Simulation summary

At the hybrid DFT (HSE06) level, the Al-C pair (Al(Si)–C(Si)) in low quartz (SiO₂) (remark: shallow levels aren't counted) shows a highest charge state in which the defect is stable of 1 e and a lowest charge at which the defect is stable of -1 e.

At the r²SCAN with HSE06 band edges level, N on O's site in Sr2InTaO6 [C2/m] (site 8j at 0.04 0.26 0.3, in the growth that favours it most) shows a defect formation enthalpy with the Fermi energy at midgap of 1.95 eV.

At the hybrid DFT (HSE06) level, a Mn-for-Mg substitution (Mn(Mg)) in olivine Mg₂SiO₄ (site 4c at 0.22 0.25 0.49) shows a transition level ε(+1/+2) measured from the VBM of 0.78 eV, a transition level ε(+1/+2) measured down from the CBM of 5.91 eV, a transition level ε(0/+1) measured from the VBM of 2.17 eV and a transition level ε(0/+1) measured down from the CBM of 4.52 eV.

According to hybrid DFT (HSE06), the (100) facet of MnPt₃O₆ (manganese platinum oxide) [Cmmm] (terminated by a half-occupied layer of O, with a half-occupied layer of Pt, a half-occupied layer of O and MnPtO₂ beneath, from the bulk band edges) has an ionisation energy of 6.3 eV.

According to DFT (r2SCAN), Mg₂GeS₄(121) [Pnma] (S-terminated, with 2 S beneath) has a surface relaxation Δz of the outer S atoms (relative to the slab center, outward positive) of -0.14 Å.

According to hybrid DFT (HSE06), the F-F pair (Fᵢ–Fᵢ) in baddeleyite (ZrO₂) has a metastable transition level ε(-2/-1) measured from the VBM of 1.52 eV and a metastable transition level ε(-2/-1) measured down from the CBM of 3.69 eV.

At the r²SCAN with HSE06 band edges level, antisite Mg on the Sn sublattice (Mg(Sn)) in dolomite-type MgSn(BO₃)₂ (remark: further charges may be stable) shows a zero-phonon transition energy for electron capture by the q = -1 defect of 3.31 eV, a reorganisation energy λ for electron capture by a centre of charge -1 of 1.27 eV, an average phonon energy for electron capture in charge state -1 of 104 meV, a lower bound on the HR factor for electron capture at charge -1 of 12.2, a classical NMP barrier (e⁻ capture, initial charge state -1) of 0.82 eV and a PL peak position for radiative electron capture by the -1 charge state of 2.04 eV.

According to DFT (r2SCAN), the (11-20) surface of Chevrel-phase YMo6S8 [R-3] (ending in half a plane of S over half a plane of S and Mo) has a surface relaxation Δz of the outer S atoms (relative to the slab center, outward positive) of 0.07 Å.